First-principles data

Task: estimate the DFT (r2SCAN) result for trigonal Rh7Co2 (P-31m, No. 162).
Answer: electronic DOS at the Fermi energy 1.05 per eV per atom

Q: What does r2SCAN+U+rVV10 give for monoclinic MoSeBr3 (P2/c, No. 13)?
A: The Mo 4d electron count per atom (filled states) is 4.8, the centre of gravity of the occupied Mo 4d states with respect to the top of the valence band is -2.98 eV, the Se 4p electron count per atom (filled states) is 3.9, the centre of gravity of the occupied Se 4p states with respect to the top of the valence band is -3.29 eV, the Br 4p electron count per atom (filled states) is 5.3 and the centre of gravity of the occupied Br 4p states with respect to the top of the valence band is -2.11 eV.

Task: estimate the r2SCAN+rVV10 result for cubic BaNa6I8 (Fm-3m, No. 225).
Answer: distance to the convex hull 37 meV/atom, crystal binding energy relative to isolated atoms 2.94 eV atom⁻¹, crystal density 3.96 g/cm3 and ΔHf (incl. SOC) -1.545 eV atom⁻¹

Q: What does DFT (r2SCAN) give for the Mössbauer hyperfine parameters of 99Ru in tetragonal RuCaP (P4/nmm, No. 129)?
A: The isomer shift (IS) at the Ru site relative to Ru metal is -0.43 mm/s, the e²qQ for Ru is 0.27 mm/s, the principal component of the electric field gradient at the ruthenium site is 3.48 ×10²¹ V/m² and the asymmetry parameter of the electric field gradient at Ru is 0.00.

Task: estimate the hybrid DFT (HSE06) result for La4SiTe2S (P2/m).
Answer: calculated Eg^SOC 0.00 eV

Task: estimate the r2SCAN+U+rVV10 shifted to the HSE06 gap result for Rb2VI5 (Cm).
Answer: index of refraction for b-polarized light (589 nm) 2.07, RI at 589 nm (vibration direction 11° from a) 2.13 and principal refractive index at 589 nm (axis inclined 51° to c) 2.19

Task: estimate the r2SCAN+rVV10 result for trigonal Pb2GeBr6 (P-31m, No. 162).
Answer: mean atomic volume 33.3 Å3/atom

Task: estimate the DFT (r2SCAN) result for tetragonal AlAgV (P4/nmm, No. 129).
Answer: plasma energy 4.60 eV, RMS Fermi velocity 5.46 ×10⁵ m/s, interconnect figure of merit ρλ 14.1 ×10⁻¹⁶ Ω m², minimum plasma energy ħω_p 1.72 eV, Drude plasma energy (maximum over directions) 5.50 eV and best-axis ρλ 9.92 ×10⁻¹⁶ Ω m²